First-principles data

C16H15Cl2NO2S (P-1) | r2SCAN+rVV10 | 2p-projected electron count per N site in the occupied bands 3.6 | N 2p-band center vs. VBM (occupied states) -4.84 eV | 3p-projected electron count per S site in the occupied bands 1.6 | S 3p-band center vs. VBM (occupied states) -7.22 eV | 3p-projected electron count per Cl site in the occupied bands 5.0 | Cl 3p-band center vs. VBM (occupied states) -2.98 eV
Er(ClO4)3·H2O (P-1) | DFT-r2SCAN | 5d-projected electron count per Er site in the occupied bands 1.2 | Er 5d-band center vs. VBM (occupied states) -5.09 eV | 1s-projected electron count per H site in the occupied bands 0.3 | H 1s-band center vs. VBM (occupied states) -6.77 eV | 3p-projected electron count per Cl site in the occupied bands 1.4 | Cl 3p-band center vs. VBM (occupied states) -7.35 eV
HfZr2NbN4 (P2/m) | DFT-r2SCAN | 5d-projected electron count per Hf site in the occupied bands 2.3 | DOS-weighted average of E − EF over occupied Hf 5d states -4.96 eV | 4d-projected electron count per Zr site in the occupied bands 2.4 | DOS-weighted average of E − EF over occupied Zr 4d states -4.50 eV | 4d-projected electron count per Nb site in the occupied bands 3.6 | DOS-weighted average of E − EF over occupied Nb 4d states -3.73 eV
BiPaV2O8 (I-4m2) | DFT-r2SCAN | 6s-projected electron count per Bi site in the occupied bands 1.8 | DOS-weighted average of E − EF over occupied Bi 6s states -10.16 eV | 6p-projected electron count per Bi site in the occupied bands 1.1 | DOS-weighted average of E − EF over occupied Bi 6p states -6.99 eV | 6d-projected electron count per Pa site in the occupied bands 1.5 | DOS-weighted average of E − EF over occupied Pa 6d states -6.11 eV
V2Ir3Pt (Cmmm) | DFT-r2SCAN | 3d-projected electron count per V site in the occupied bands 3.8 | DOS-weighted average of E − EF over occupied V 3d states -2.44 eV | 5d-projected electron count per Ir site in the occupied bands 7.9 | DOS-weighted average of E − EF over occupied Ir 5d states -3.57 eV | 5d-projected electron count per Pt site in the occupied bands 8.8 | DOS-weighted average of E − EF over occupied Pt 5d states -4.54 eV
Sc2AlCrO6 (R3) | r2SCAN+U | 2p-projected electron count per O site in the occupied bands 5.0 | O 2p-band center vs. VBM (occupied states) -3.08 eV
Rb2ZnCl2F2 (I4/mmm) | DFT-r2SCAN | 4p-projected electron count per Rb site in the occupied bands 6.0 | Rb 4p-band center vs. VBM (occupied states) -7.76 eV | 3d-projected electron count per Zn site in the occupied bands 10 | Zn 3d-band center vs. VBM (occupied states) -4.14 eV | 3p-projected electron count per Cl site in the occupied bands 5.7 | Cl 3p-band center vs. VBM (occupied states) -0.82 eV
CaRhAl11 (C2/m) | DFT-r2SCAN | 4d-projected electron count per Rh site in the occupied bands 8.5 | DOS-weighted average of E − EF over occupied Rh 4d states -3.58 eV | 3p-projected electron count per Al site in the occupied bands 2.2 | DOS-weighted average of E − EF over occupied Al 3p states -4.30 eV